## breaking of the Ti-O bond in a cluster model of TiO2, Ti(OH)2F-OTi(OH)3, on reaction with H3PO4 in the aqueous phase, 3 further explicit waters, etchant at 1 mol/L, an alternative to the lowest path found, a path on which the metal first binds the new group
r2SCAN-D4/SMD//B3LYP-D4 results
remark: this method missed its lab check; the metal has fewer neighbors than in many solids, so may react far more easily than its film; the metal may hold too few waters; ωB97M-V's barriers on metals are below measured ones; forms with a further bridge, which can be much lower, were left out
free energy of activation ΔG_act (25 °C, max. rise from reactants or any prior minimum): 47.2 kJ mol⁻¹

## orthorhombic PtSi (Pnma), self-supporting film (orientation (010), thickness 1.45 nm), 8 atomic layers, 300 K, current along [001]
PBEsol + non-self-consistent spin-orbit coupling on rescaled r2SCAN geometries results
remark: not checked against measurements
width-normalized ballistic conductance at ΔEF = -0.2 eV: 5.10 G₀/nm
width-normalized ballistic conductance at ΔEF = -0.1 eV: 5.43 G₀/nm
width-normalized ballistic conductance at ΔEF = +0.1 eV: 5.61 G₀/nm
width-normalized ballistic conductance at ΔEF = +0.2 eV: 5.67 G₀/nm

## near-interface Si dangling bond with three O back-bonds at SiO2/Si-strained Si0.5Ge0.5(001), 3.6 Å into the amorphous SiO2 from interface 2, total charge 0, reaction: Si-H + HCl → Si-Cl + H2
RPBE results
remark: one path at one site in one model; the products have a lower arrangement; not checked against measurements
energy of the final state with respect to the neutral passivated site alone and a free HCl molecule: 0.08 eV

## Si2Cl6* → 2 SiCl3* reaction on silicon-terminated tetragonal MoSi2(112) precovered with 4.8 iodine atoms per nm², 1.24 nm² cell
RPBE//rev-vdW-DF2 results
remark: the barrier may be too high, as the path starts above the reactants' lowest state; the surface itself rearranges; the layer rearranges into a higher form than its reference, and a lower one may exist; the reactant is unbound in this method, so this means little
Ea from the adsorbed reactant: 5.30 eV